Compound; Symmetry; Method; Remark; Result
orthorhombic C10H10Br2CdN2S2; Fdd2; r²SCAN+rVV10; -; "electron effective mass along c 3.6 m_0; a-axis electron effective mass 4.0 m_0; conduction-band effective mass along b 22 m_0"
C8H2Ag5N5O9; P-1; r²SCAN+SOC; -; "spin-splitting energy ΔE (VB) 0.00 meV; VB spin-splitting coefficient α 0.00 eV Å; conduction-band spin splitting 0.00 meV; spin-splitting parameter α of the conduction band 0.00 eV Å"
tetragonal CsSe4Y; P4/nbm; r²SCAN+rVV10; -; "principal EFG component Vzz at the Se site 54.7 ×10²¹ V/m²; EFG asymmetry parameter η at the Se site 0.10"
monoclinic Ce2NiS4; P21/m; r²SCAN; -; "ħω_p 1.88 eV; RMS Fermi velocity 1.93 ×10⁵ m/s; product of electrical resistivity ρ and carrier mean free path λ 54.4 ×10⁻¹⁶ Ω m²; minimum plasma frequency 0.24 eV; highest plasma frequency ωp in any direction 3.24 eV; resistivity scaling figure of merit ρλ for the best axis 20.2 ×10⁻¹⁶ Ω m²"
rhombohedral F6RuY; R-3; r²SCAN; -; K0 12 GPa
tetragonal Cu2NbZn; P4/mmm; r²SCAN; -; E_f -0.03 eV/atom
rhombohedral AlCaCuZn; R3m; r²SCAN; -; "perceptual lightness L* 77; a* 6; color parameter b* 4; CIELAB chroma C* 8"
orthorhombic Fe2RhSc6; Immm; r²SCAN; -; average volume per atom 19.4 Å³/atom
tetragonal CaGe4Ir4Y; P4/mmm; r²SCAN; -; "absorption cross section per particle volume (C_abs/V) for a small sphere immersed in water, 400 to 700 nm 17 μm²/μm³; absorption cross section per particle volume (C_abs/V) for a small sphere immersed in water, 700 to 1350 nm 5.7 μm²/μm³"
hexagonal AsC2Hf4Si; P-6m2; r²SCAN; metallic, and in good metals electrons carry most of the heat; "electronic contribution to the thermal conductivity at 300 K (Wiedemann–Franz law) 22 W/m-K; bulk modulus divided by modulus of rigidity 1.54; compressional wave velocity 5.40 km s⁻¹; shear wave velocity 3.18 km s⁻¹; average elastic wave velocity vm 3.53 km s⁻¹; TD 420 K; theoretical minimum κL 1.0 W/m-K"
monoclinic Cr3O13P3; P21/m; r²SCAN+U; -; "shortest P–O bond length 1.51 angstrom; shortest Cr–O bond length 1.76 angstrom"
monoclinic C14H22O4; P21; r²SCAN+rVV10; -; valence-band separation Ev1 − Ev2 0.00 eV
monoclinic O5PaTiTl; C2/c; r²SCAN; -; "shortest Ti–O bond length 1.82 angstrom; shortest Pa–O bond length 2.13 angstrom; shortest Tl–O bond length 2.67 angstrom"
tetragonal La5PtRu2; I4/mcm; r²SCAN; -; "shortest La–Ru bond length 2.84 angstrom; shortest La–Pt bond length 3.30 angstrom"
orthorhombic GaRu2Sc2; Immm; r²SCAN; -; "Sc 3d PDOS per atom integrated over occupied states 1.7; EF-referenced center of mass of the occupied Sc 3d partial DOS -2.05 eV; Ru 4d PDOS per atom integrated over occupied states 7.5; EF-referenced center of mass of the occupied Ru 4d partial DOS -2.23 eV; Ga 4s PDOS per atom integrated over occupied states 1.2; EF-referenced center of mass of the occupied Ga 4s partial DOS -6.97 eV"
rhombohedral BiMgO12P3Ti; R3c; r²SCAN; -; "principal EFG component Vzz at the Bi site 2.01 ×10²¹ V/m²; EFG asymmetry parameter η at the Bi site 0.00; magnitude of the Bi quadrupole coupling constant 20.5 MHz; highest ν_NQR(Bi) 3.41 MHz; principal EFG component Vzz at the Mg site -1.04 ×10²¹ V/m²; EFG asymmetry parameter η at the Mg site 0.00"